According to r2SCAN shifted to the HSE06 gap, ordered FeSe₁.₅S₀.₅ (#6) has a static index of refraction (electronic only) of 3.84, an optical dielectric constant of 14.8, a refractive index at 589 nm of 5.21, a long-wavelength refractive-index anisotropy of 0.470, an optical birefringence at 589 nm of 0.815 and an absorption threshold for vertical transitions at α = 1 μm⁻¹ of 1.99 eV.